Computed values

Within r2SCAN (VASP), interstitial He at the triple Shockley stacking fault (5,3) on (0001) in SiC (P63mc) (4H polytype, Zhdanov numbers counted towards the Si face, charge 0) is found to have a He Bader charge (most energetically favorable site at or next to the fault plane) of -0.1 e, a closest helium–silicon contact at the energetically preferred site in or adjoining the fault of 2.009 Å, a Bader charge on He in the bulk-like region far from the fault of -0.1 e, a minimum He–Si distance far from the fault plane of 2.010 Å and a relaxation volume far from the fault of 3.4 Å3.
Within PBE0-D3(BJ)/SMD//B3LYP-D4 with 12 explicit outer waters, the aqueous equilibrium [MoO3(H3SiO4)]⁻ + H4SiO4 ⇌ [MoO2(H3SiO4)2(OH)]⁻ (ligand, in any protonation state: silicate) (remark: not checked against measurements, and ωB97M-V/SMD's mean absolute error on binding constants is 1.8 log units) is found to have a log Keq at 25 °C of -6.4.
SiPh(OMe)3 adsorbed on bare Co(0001) (associative (non-dissociative) adsorption at 0.68 nm⁻²) was studied in rev-vdW-DF2, where its closest bonding distance of adsorbate C to surface Co equals 2.02 Å.
gaseous TaO2(OH) (name: hydroxodioxotantalum) was studied in CCSD(T)//ωB97X-D3(BJ) (remark: not checked against measurements), where its vertical ionization energy equals 10.39 eV, its adiabatic ionization energy equals 10.02 eV, its EA_v equals 2.21 eV, its electron affinity E(optimized neutral) − E(optimized anion) equals 2.37 eV and its vertical detachment energy of the anion equals 2.51 eV.
the gas-phase reaction Al(CH3)2F → Al(CH2)F + CH4 was studied in ωB97M-V//PBE0-D3(BJ) (remark: not checked against measurements; the program warned about an electronic state), where its reaction enthalpy at 298 K equals 301.4 kJ mol⁻¹.
Within ωB97M-V//r2SCAN+rVV10, the reaction N-H* + Mo(NtBu)2(NMe2)2 → N-Mo(NtBu)2(NMe2)* + HNMe2 (Mo(NtBu)2(NMe2)2 = bis(tert-butylimido)bis(dimethylamido)molybdenum) at a full inhibitor layer of acetylacetone (enol) (bound by Hacac + NH2* → C5H7O2* + NH3; 3.4 per nm²) on a-Si3N4 with 4.3 NH2/nm² and 4.3 NH/nm² (surface cell area 1.16 nm²) (remark: not checked against measurements; crowded by its periodic images; from a constrained structure, not a true saddle; its edge-sharing tetrahedra may be unusually reactive; one patch of a glass that a learned potential made; the slab has a lower form) is found to have an Ea from the adsorbed state of 7.24 eV.
Within ωB97X-D3(BJ), gaseous RuMe(CO)2 (name: dicarbonyl(methyl)ruthenium) is found to have an E_ZPE of 1.404 eV.
Within optB88-vdW//rev-vdW-DF2, CH3CH(CH3)NCH2 adsorbed on NiSi(111) exposing both Ni and Si atoms (remark: the same calculation in rev-vdW-DF2 missed its lab check) is found to have an adsorption energy E_ads (negative = bound) of -2.51 eV and a formation energy referenced to gas-phase CH4, NH3 and H2 of 1.61 eV.
Within ωB97X-D3(BJ), gaseous Si(NH2)3(cyclo[CHCHCHCHCH]) is found to have an electric dipole magnitude of 1.30 D.
isolated Re atom on substrate-free 1T-HfS2 single layer with a cross-layer S vacancy pair on nearest-neighbour top and bottom sites was studied in RPBE on r2SCAN+rVV10 geometries (remark: the same calculation in r2SCAN+rVV10 missed its lab check), where its energy of the most strongly bound site measured from the adatom state on the pristine sheet equals -1.37 eV and its energy of the penetration transition state referenced to the adatom on the pristine sheet equals -0.15 eV.
Within r2SCAN meta-GGA, an unsupported 0.81-nm-thick nanosheet with (111) faces, made of RhSi (rhodium silicide) (P213, No. 198) (thickness: 12 atomic layers, surfaces: nonequivalent, top termination: Rh, cut 0.81 Å above the next Si layer, temperature: 300 K, current direction: [1-21]) (remark: not checked against measurements; very sensitive to the Fermi level) is found to have a ballistic conductance per width G/W at -0.2 eV relative to the Fermi level of 2.65 G₀/nm, a ballistic conductance per width G/W at -0.1 eV relative to the Fermi level of 3.79 G₀/nm, a ballistic conductance per width G/W at +0.1 eV relative to the Fermi level of 1.30 G₀/nm and a ballistic conductance per width G/W at +0.2 eV relative to the Fermi level of 0.0770 G₀/nm.
The initial uptake of MoCl5 after the inhibitor 3-hexyne (100 Pa; a full layer wherever it stays) on Mo(110) (bare) versus the hydroxylated monoclinic ZrO2(-111) surface (4.5 bridging OH groups per nm²) (precursor gas at 10 Pa) was studied in transition-state theory on r2SCAN+rVV10 (no better than guessing on published processes) (remark: this method missed its lab check on sticking probabilities; first steps on ideal surfaces, not a film's selectivity; this approach missed its lab check on selectivity; uptake on Mo(110) is rough; uptake on ZrO2 is rough), where its lg of the substrate-to-substrate uptake rate ratio, Mo(110) divided by ZrO2, T = 250 °C equals 0.0.
a rutile (001) TiO2/SiO2 SL (1 and 1 cation planes in turn, stress-free, space group Cmmm, the ideal rutile cell's axes a ≤ b) was studied in DFT-LDA (remark: the same calculation in r2SCAN+rVV10 missed its lab check; undoped rutile TiO2 comes out much too soft), where its soft-mode frequency along the a axis equals 268 cm^-1, its soft-mode wavenumber along b equals 268 cm^-1, its soft-mode wavenumber along c equals 104 cm^-1, its a-axis soft-mode contribution normalized to the a-axis ionic dielectric constant equals 0.55, its Δε_soft/ε_ion along b equals 0.55 and its soft-mode fraction of the ionic dielectric constant along c equals 0.94.
Within PBE0-D4//rev-vdW-DF2, the Ho(C5H5)3 crystal (molecules joined by long bonds, space group P21/c, 8 formula units per primitive cell) (remark: the same calculation in rev-vdW-DF2 missed its lab check on differences between like compounds) is found to have an E_sub (no ZPE or thermal corrections) of 110.1 kJ mol⁻¹, a Δ_subH at 298 K (approximated by static Δ_subE − 2RT) of 105.2 kJ mol⁻¹ and a D4 London dispersion contribution to the sublimation energy (no vibrations) of 112.1 kJ mol⁻¹.
Within DFT-LDA, rock-salt MgO with 1 Be for Mg in 16 formula units ((001) film clamped to the lattice of TiN, space group Cm, pseudocubic axes a ≤ b) (remark: not checked against measurements) is found to have a lattice parameter a of 4.174 Å, a lattice parameter b of 4.174 Å, a lattice constant c of 4.130 Å, a cell volume per formula unit of 17.99 Å3 and a maximum lattice angle deviation from 90° of 0.2 °.
Within r2SCAN molecular dynamics, one impact of a neutral 6.8 eV Xe atom on bare Pt(111) (incident at 45° from the normal, on a line that passes 1.34 Å from Pt at the top and 1.03 Å from Pt at the top, slab at 0 K, depths below the host's highest atom, negative above it) (remark: one trajectory, not a mean) is found to have a ΔE_pot(t = 133.1 fs) of 2.92 eV, a ΔE_pot(t = 193.1 fs) of 2.17 eV, a ΔE_pot(t = 250.3 fs) of 2.17 eV, a ΔE_pot(t = 278.4 fs) of 1.92 eV, a ΔE_pot(t = 335.1 fs) of 1.18 eV and a ΔE_pot(t = 376.2 fs) of 0.85 eV.
A surface Rh atom (bonded to H and 9 Rh, and to C of the adsorbate; level with the adsorbate-free surface's top heavy atom) beside intact adsorbed MgCp2 on adsorbate-free Rh(111) (coverage = 1.01/nm2) was studied in r2SCAN on r2SCAN+rVV10 geometries (remark: partly dissociated, with a bond stretched by over 18%; at best metastable, as a reacted form is lower), where its ground-state Bader charge of Rh equals -0.01 e and its atoms-in-molecules (AIM) charge on Rh with the core vacancy present and its charge counted equals -0.12 e.
A substitutional silver impurity (AgGe) in diamond-cubic Ge (experimental lattice constants, q = -3) was studied in r2SCAN meta-GGA, where its average Bader charge of 4 Ge atoms 2.4 Å from the defect center equals 0.07 e and its average Bader charge of 11 Ge atoms 4.0 Å from the defect center equals -0.01 e.
The initial uptake of HfCl4 after the inhibitor N,N-dimethylaniline (100 Pa; a layer with a one-molecule gap in each cell wherever it stays) on bare W(110) vs. amorphous Si3N4, NH2 and NH densities 4.3 and 4.3 nm⁻² (precursor gas at 10 Pa) was studied in transition-state theory on rev-vdW-DF2//r2SCAN+rVV10 (no better than guessing on published processes) (remark: this method missed its lab check on sticking probabilities; first steps on ideal surfaces, not a film's selectivity; one patch of a glass that a learned potential made; the slab has a lower form; this approach missed its lab check on selectivity; uptake on Si3N4 may be too high; uptake on W(110) may be too high), where its lg of the substrate-to-substrate uptake rate ratio, W(110) divided by Si3N4, T = 150 °C equals 0.0, its lg of the substrate-to-substrate uptake rate ratio, W(110) divided by Si3N4, T = 250 °C equals 0.0 and its lg of the substrate-to-substrate uptake rate ratio, W(110) divided by Si3N4, T = 350 °C equals 0.0.
Within HSE06-D3//r2SCAN+rVV10, acetone adsorbed on hydroxylated anatase TiO2(001), with 4.7 terminal OH per nm² (associative (non-dissociative) adsorption at 0.78 nm⁻²) (remark: not checked against measurements; the real surface's reconstruction is left out; at best metastable, as a reacted form is lower in r2SCAN+rVV10) is found to have an adsorption energy (negative if bound) of -0.76 eV.
A Ga atom (bonded to 4 O; 3.90 Å from the defect) at an O vacancy holding one H (charge -1; as H on metal; the missing O was bonded to 2 In and 2 Ga; nearest metals In at 2.0 Å, In at 2.3 Å, Ga at 2.3 Å, Ga at 2.3 Å and In at 2.9 Å) in amorphous In-Ga-Zn-O (In:Ga:Zn = 3:2:1) was studied in r2SCAN meta-GGA (remark: not checked against measurements; a learned potential made the glass; it may ionize in a larger cell; metals trap two of the electrons, and in HSE06 such forms are almost never as stable as charge +1; without the cell's charged background, about 0.2 eV higher per unit of positive charge; with the core hole its sign may differ), where its ΔEB(Ga 1s, initial state) with respect to the pristine-film Ga average equals 0.54 eV and its initial-state ΔBE(Ga 1s) vs. the same atom without the defect equals 0.25 eV.
The reaction Mo(PhEt)2 → C16H19Mo* + H* (by C-H scission; Mo(PhEt)2 = bis(ethylbenzene)molybdenum) on clean molybdenum (110) surface (surface cell area 1.12 nm²) was studied in rev-vdW-DF2//r2SCAN+rVV10 (remark: r2SCAN+rVV10 missed its lab check on barriers; a lower path may exist; a structure isn't fully relaxed; crowded by its periodic images), where its energy of the transition state with respect to the separated reactants equals -3.09 eV.
Within r2SCAN meta-GGA, a Ga atom (with a share of the trapped electrons; neighbours O at 1.98, 2.04, 2.06 and 2.09 Å; nearest metal Zn at 2.57 Å; 1.59 Å from the defect) at an O vacancy (charge 0; the missing O was bonded to 1 In, 1 Ga and 2 Zn; nearest metals Ga at 1.6 Å, Zn at 1.7 Å, In at 2.4 Å, Zn at 2.6 Å and Zn at 3.3 Å) in amorphous In-Ga-Zn oxide (In:Ga:Zn = 1:1:4) (remark: such values missed their lab check; a learned potential made the glass) is found to have a ⁷¹Ga quadrupole coupling C_Q (eQV_zz/h) of 22.7 MHz and an electric field gradient asymmetry parameter of 0.34.
Within r2SCAN + a wind-force scattering model, the jump of one matrix silicon atom into an adjacent vacant silicon site in CaSi (calcium silicide) (Cmcm, No. 63) (2.44 Å hop along (0, -0.14, -0.5) in fractional coordinates) (remark: this method missed its lab check) is found to have a wind effective charge–resistivity product K for current along the hop direction (negative if the atom is pushed with the electrons) of -426 uOhm cm, an electron-wind coefficient K = Z*_wind ρ for current along b (negative for a push along the electron flow) of -379 uOhm cm and an electron-wind coefficient K = Z*_wind ρ for current along c (negative for a push along the electron flow) of -453 uOhm cm.
a (111) superlattice of perovskite SrTiO3 and LaScO3 (2 and 2 cation planes in turn, stress-free, space group P1) was studied in r2SCAN+rVV10 (remark: not checked against measurements), where its average Sr bond length equals 2.687 Å, its shortest Sr–ligand distance equals 2.492 Å, its effective CN of Sr atoms equals 9.1, its largest Sr displacement magnitude u_max from ideal positions equals 0.18 Å, its average La bond length equals 2.566 Å and its shortest La–ligand distance equals 2.364 Å.
Within r2SCAN ΔSCF on r2SCAN+rVV10 geometries, a surface Ru atom (bonded to H, 6 Al and 4 Ru; level with the adsorbate-free surface's top heavy atom; one of 2 alike) beside reacted HBr (split into Br (on Al and Ru) and H (on Ru)) on bare, unpassivated (110) RuAl (coverage = 1.00/nm2) (remark: its lab check passed, but had no case like this; other products may be lower) is found to have a Ru 3d5/2 core-level shift with respect to the substrate line of -0.05 eV, a Ru 3d5/2 XPS shift due to initial-state effects, measured from the substrate's own peak of 0.06 eV and a relaxation contribution to the Ru 3d5/2 chemical shift with respect to the substrate peak of -0.11 eV.
the gas-phase proton-transfer reaction MoBr4 + HI → MoBr3I + HBr was studied in transition-state theory with Eckart tunneling on r2SCAN-D4//ωB97X-D3(BJ) (remark: the same calculation in ωB97M-V missed its lab check on rates), where its base-10 logarithm of the limiting high-pressure rate constant k∞ in cm³ molecule⁻¹ s⁻¹ at 100 °C equals -21.0, its base-10 logarithm of the limiting high-pressure rate constant k∞ in cm³ molecule⁻¹ s⁻¹ at 200 °C equals -19.2, its base-10 logarithm of the limiting high-pressure rate constant k∞ in cm³ molecule⁻¹ s⁻¹ at 300 °C equals -18.1 and its base-10 logarithm of the limiting high-pressure rate constant k∞ in cm³ molecule⁻¹ s⁻¹ at 400 °C equals -17.2.
the gas-phase protolysis Ir(acac)(cod) + HI → Ir(cod)I + Hacac (Hacac: acetylacetone (enol), acac: acetylacetonate, cod: 1,5-cyclooctadiene) was studied in PW6B95-D3(BJ)//ωB97X-D3(BJ) (remark: the same calculation in ωB97M-V missed its lab check on activation energies; the saddle lies below the separated products), where its enthalpy barrier at 298 K with respect to the free reactants on the singlet potential energy surface equals 23.6 kJ mol⁻¹.
Si3Ge (P-4m2) with Te on 12.5% of the Ge sites (1.5×10²¹ cm⁻³) (ordered alloy, periodic array of neutral dopants, at the undoped r2SCAN lattice) was studied in r2SCAN meta-GGA (remark: not checked against measurements; rough, as the carriers share unlike valleys), where its mean linear eigenstrain of the cell equals 0.450 %, its strain along the c axis if the cell were allowed to relax equals 0.680 %, its basal-plane strain upon cell relaxation equals 0.335 %, its linear lattice dilation per unit dopant density equals 2.99 Å3 and its computed band gap change due to dopant-induced lattice strain alone equals 0.013 eV.
Within PBE0-D3(BJ)//ωB97X-D3(BJ), the gas-phase dissociative ionization e⁻ + Si(NsBu2) → Si + NsBu2⁺ (rearranged) + 2 e⁻ (remark: not checked against measurements) is found to have a 0 K thermochemical threshold energy of 8.29 eV.
Li/Ti co-doped zinc-blende AlN (4.17% Li and 8.33% Ti, as fractions of cation sites) (0 GPa, Al42Ti4Li2N48 quasirandom supercell, single configuration) was studied in DFT-LDA (remark: not checked against measurements), where its lattice parameter a equals 4.366 Å.
ZnO (wurtzite), Cd content 50% of cation sites (0 GPa, one Zn24Cd24O48 quasirandom supercell, lowest of the unconstrained ferroelectric switching paths found, 48 formula units) was studied in HSE06 on r2SCAN+rVV10 geometries, where its computed energy band gap (at the transition state) equals 1.65 eV.